{"formula": "pseudobrookite-type magnesium dititanate", "case": "Co_Ti center, 1 in 12", "xc": "r2SCAN+rVV10", "net spin moment of the cell [μB]": 5, "largest spin moment on one atom [μB]": 3.156}
{"formula": "MgZnGa2Al2O8", "sg": "Imm2, No. 44", "case": "Mg_Ga (q = 0) center, 28-atom cell", "xc": "r2SCAN meta-GGA", "net spin moment of the cell [μB]": 0.999, "largest spin moment on one atom [μB]": 0.142}
{"formula": "Ga2AlPAs2", "sg": "P3m1, No. 156", "case": "Va_Ga (q = 0) center (site 1 of 4), 48-atom cell", "xc": "r2SCAN meta-GGA", "remark": "doubtful", "net spin moment of the cell [μB]": 0.992}
{"formula": "BaTiO3", "sg": "Amm2", "case": "Cd substituting for Ti, 1 in 8", "xc": "LDA+U", "remark": "doubtful", "net spin moment of the cell [μB]": 0.269, "largest spin moment on one atom [μB]": 0.037}
{"formula": "SrTiF5", "sg": "C2/c, No. 15", "case": "Pb_Ti center, 1 in 4", "xc": "DFT (PBEsol)", "net spin moment of the cell [μB]": 2, "largest spin moment on one atom [μB]": 0.656}
{"formula": "RaCdSbF", "sg": "P4/nmm, No. 129", "case": "Va_F (q = 0) center, 32-atom cell", "xc": "TASK", "remark": "doubtful: the moment doesn't fit the electron count, so bands are partly filled on this k-mesh", "net spin moment of the cell [μB]": 0.505, "largest spin moment on one atom [μB]": 0.017}
{"formula": "rock salt magnesia", "case": "Nb_Mg center, 12.5% Nb", "xc": "r2SCAN meta-GGA", "net spin moment of the cell [μB]": 3, "largest spin moment on one atom [μB]": 1.690}
{"formula": "RbSbF3Br", "sg": "P-1, No. 2", "case": "Ge_Sb center, 1 in 6", "xc": "r2SCAN meta-GGA", "net spin moment of the cell [μB]": 1}